Simulation summary

We ran HSE06-D3(BJ)//r2SCAN+rVV10 on HfCl4 adsorbed on a full inhibitor layer of butylphosphonic acid (bound by BuPO3H2 + OH* → PC4H10O3* + H2O; 3.4 per nm²), less one molecule per cell, on a-SiO2 (4.1 OH/nm²) (1.45 nm² cell) (remark: not checked against measurements; one patch of a glass that a learned potential made; the slab has a lower form) and found that its molecular ΔE_ads (negative for binding) is -2.40 eV. When bis(cyclopentadienyl)cobalt adsorbed on a full inhibitor layer of acetic acid (bound by AcOH → C2H3O2* + ½ H2; 6.7 per nm²) on Cu(111) (clean surface) (1.48 nm² cell) is calculated with r2SCAN+rVV10 (remark: not checked against measurements), the molecular ΔE_ads (negative for binding) is -0.44 eV. We ran r2SCAN+rVV10 on tricarbonyl(trimethylenemethane)ruthenium adsorbed on a full inhibitor layer of pyridine (bound by pyridine → C5H4N* + ½ H2; 4.5 per nm²) on clean TiN(100) surface (1.78 nm² cell) (remark: not checked against measurements; its electronic state is in doubt) and found that its molecular ΔE_ads (negative for binding) is -0.42 eV. We ran rev-vdW-DF2//r2SCAN+rVV10 on (cyclopentadienyl)trimethoxohafnium adsorbed on W(110) (clean surface) (1.13 nm² cell) (remark: this method missed its lab check on desorption) and found that its molecular ΔE_ads (negative for binding) is -3.30 eV. We ran optB88-vdW//r2SCAN+rVV10 on HfCl4 adsorbed on a full inhibitor layer of (dimethylamino)trimethylsilane (bound by SiMe3(NMe2) + H* → SiC3H9* + C2H7N; 3.4 per nm²), less one molecule per cell, on a-TiO2 (4.1 OH/nm²) (1.46 nm² cell) (remark: not checked against measurements; includes a rearrangement of the surface; one patch of a glass that a learned potential made) and found that its molecular ΔE_ads (negative for binding) is -1.61 eV. We ran RPBE//r2SCAN+rVV10 on tetrakis(dimethylamido)zirconium adsorbed on Ru(0001) (clean surface) (1.01 nm² cell) (remark: not checked against measurements; crowded by its periodic images) and found that its molecular ΔE_ads (negative for binding) is 0.26 eV. When H2 adsorbed on a full inhibitor layer of trichloro(propyl)silane (bound by Si(nPr)Cl3 + H* → SiC3H7Cl2* + HCl; 2.6 per nm²) on amorphous Si3N4 with 4.3 NH2 and 4.3 NH per nm² (1.16 nm² cell) is calculated with rev-vdW-DF2//r2SCAN+rVV10 (remark: r2SCAN+rVV10 missed its lab check on layers' densities and losses; one patch of a glass that a learned potential made; the slab has a lower form), the molecular ΔE_ads (negative for binding) is -0.05 eV. When methoxo(methyl)bis(methylcyclopentadienyl)hafnium adsorbed on a full inhibitor layer of acetic acid (bound by AcOH + OH* → C2H3O2* + H2O; 6.7 per nm²) on amorphous HfO2 with 6.7 OH per nm² (1.19 nm² cell) is calculated with r2SCAN+rVV10 (remark: not checked against measurements; one patch of a glass that a learned potential made), the molecular ΔE_ads (negative for binding) is -0.88 eV. When H2 adsorbed on a full inhibitor layer of benzenethiol (bound by PhSH → C6H5* + S* + ½ H2; 2.0 per nm²) on bare Mo(110) (1.54 nm² cell) is calculated with rev-vdW-DF2//r2SCAN+rVV10 (remark: r2SCAN+rVV10 missed its lab check on layers' densities and losses), the molecular ΔE_ads (negative for binding) is -0.08 eV. We ran optB88-vdW//r2SCAN+rVV10 on H2 adsorbed on a full inhibitor layer of butylphosphonic acid (bound by BuPO3H2 + OH* → PC4H10O3* + H2O; 5.4 per nm²) on a-Al2O3 (7.2 OH/nm²) (1.11 nm² cell) (remark: r2SCAN+rVV10 missed its lab check on layers' densities and losses; one patch of a glass that a learned potential made; the reference surface relaxed to a lower form; the slab has a lower form) and found that its molecular ΔE_ads (negative for binding) is -0.11 eV. When B2H6 adsorbed on bare Ge(100), with buckled dimers (p(2×2)) (1.28 nm² cell) is calculated with HSE06-D3(BJ)//r2SCAN+rVV10 (remark: not checked against measurements), the molecular ΔE_ads (negative for binding) is -0.46 eV. We ran optB88-vdW//r2SCAN+rVV10 on MoCl5 adsorbed on a full inhibitor layer of aniline (bound by aniline + OH* → C6H6N* + H2O; 2.3 per nm²), less one molecule per cell, on hydroxylated ZrO2(-111) in the monoclinic phase, with 4.5 bridging OH/nm² (1.33 nm² cell) (remark: not checked against measurements; includes a rearrangement of the surface) and found that its molecular ΔE_ads (negative for binding) is -2.39 eV.